Simulation summary

1. TiCr$_2$AlC$_2$ in #194, strained +1.12% in shear between [11-20] and [0001]: HSE06 DOS near E$_F$ (about ±0.4 eV) 0.260 states/eV per atom, spin polarisation in the vicinity of the Fermi level 17.89 %, maximum spin magnetic moment on a single atom 2.139 μ_B
2. ordered Ta$_{0.5}$Nb$_{0.5}$ZrTi$_2$As$_2$ in #38: LDA DOS near E$_F$ (about ±0.4 eV) 0.691 states/eV per atom
3. Hf$_2$Co$_3$Ge in #194: HISS DOS near E$_F$ (about ±0.4 eV) 0.449 states/eV per atom
4. ordered Mg$_{0.5}$Cd$_{0.5}$Zn$_2$Rh$_4$Ge in #139: r²SCAN+D3(BJ)-ATM+SOC DOS near E$_F$ (about ±0.4 eV) 0.319 states/eV per atom
5. Hf$_2$Zn$_3$Si in #69: HSE06 DOS near E$_F$ (about ±0.4 eV) 0.252 states/eV per atom
6. FeGaIn in Pmmm, no spin: PBEsol DOS near E$_F$ (about ±0.4 eV) 0.793 states/eV per atom, E − E$_{FM}$ (reference started ferromagnetic) 0.17 meV per Fe atom
7. Cu12InSn2 in I4/m: PBEsol DOS near E$_F$ (about ±0.4 eV) 0.264 states/eV per atom
8. C$_4$H$_{10}$N$_2$Se$_4$ in #14: LDA DOS near E$_F$ (about ±0.4 eV) 0.121 states/eV per atom
9. In$_6$N$_2$P$_3$Sb in #6, biaxially strained by -0.5% in the (010) plane: PBEsol DOS near E$_F$ (about ±0.4 eV) 0.108 states/eV per atom, strain energy 0.578 meV atom⁻¹, mean in-plane stress σ$_∥$ (positive = tensile) -0.679 GPa
10. VMoAlGe$_3$ in #8: r²SCAN+SOC DOS near E$_F$ (about ±0.4 eV) 0.475 states/eV per atom
11. HfTa$_2$AlC$_4$ in #1, P1 configuration, 58% heteroatomic pairs: r2SCAN DOS near E$_F$ (about ±0.4 eV) 0.168 states/eV per atom, ΔE vs. C2/m order 4.057 meV atom⁻¹
12. ordered Hf$_{0.25}$Zr$_{0.75}$Zn$_2$ in #156: PBEsol DOS near E$_F$ (about ±0.4 eV) 0.944 states/eV per atom
13. VF$_3$ in #221, ++−− spin pattern: AM05 DOS near E$_F$ (about ±0.4 eV) 0.636 states/eV per atom, maximum spin magnetic moment on a single atom 1.547 μ_B, relative energy (FM start = 0) 17.32 meV per V atom
14. CrRhPd6 in P4/mmm: MS-PBEl (remark: doubtful) DOS near E$_F$ (about ±0.4 eV) 1.325 states/eV per atom, maximum spin magnetic moment on a single atom 3.171 μ_B
15. LuPd$_3$Au in #2: vdW-DF-cx DOS near E$_F$ (about ±0.4 eV) 0.530 states/eV per atom
16. Sb$_4$S$_3$ in #166, (0001) plane strained biaxially by -1.5%, remaining dimensions unchanged: rev-vdW-DF2 DOS near E$_F$ (about ±0.4 eV) 0.139 states/eV per atom, strain energy 4.817 meV atom⁻¹, mean in-plane stress σ$_∥$ (positive = tensile) -1.980 GPa